r2SCAN+rVV10//rev-vdW-DF2 predicts that the surface reaction CH<sub>3</sub>CH<sub>2</sub>CHCH<sub>2</sub>_ads → CH<sub>3</sub>CHCHCH<sub>2</sub>_ads + H_ads on single-crystal Ru(10-15) (remark: the same calculation in rev-vdW-DF2 missed its lab check) has an activation barrier from the adsorbed reactant of 0.21 eV and an energy of the transition state relative to the gas-phase reactant of -2.14 eV.
r2SCAN on r2SCAN+rVV10 geometries predicts that the reaction Si-O + HBr → Si-Br + H-O of one molecule with one Si-O bond in amorphous organosilicate dielectric (SiCOH) containing one -CH3 group per silicon atom (simulated as Si<sub>22</sub>C<sub>22</sub>O<sub>33</sub>H<sub>66</sub>) (averaged over 3 representative bonds) (remark: barely checked against measurements; the glass is a bond-switching model; probably about 0.2 eV too low, to judge by coupled cluster on molecules) has a transition-state energy (relative to the free gas and the empty glass) of 1.50 eV and an activation barrier (from the molecule's lowest state beside the bond) of 1.38 eV.
a collision-limit estimate on PBE0-D3(BJ) gives the gas-phase reaction TaCl4(NHMe) → TaCl4 + NHMe (remark: not checked against measurements) a log10 of an upper bound on the high-pressure rate constant in s⁻¹ (200 °C) of -16.3, a log10 of an upper bound on the high-pressure rate constant in s⁻¹ (300 °C) of -10.2 and a log10 of an upper bound on the high-pressure rate constant in s⁻¹ (400 °C) of -5.9.
r2SCAN+rVV10 predicts that the band of the wag of SiH2 bonded to Cl and Ge (one mode per cell) at the reacting site before the step SiH2Cl* → SiH* + HCl(g) (at two bonded surface atoms (Ge-SiH2Cl and Ge-H)) on (110)-oriented silicon with hydrogen surface termination outside the reaction site (A<sub>cell</sub> = 1.3 nm²) (remark: not checked against measurements; this method's intensities are noisy on Si and Ge, and weak ones by twofold or more) has an infrared intensity (per cell, field normal to the surface) of 120 km/mol.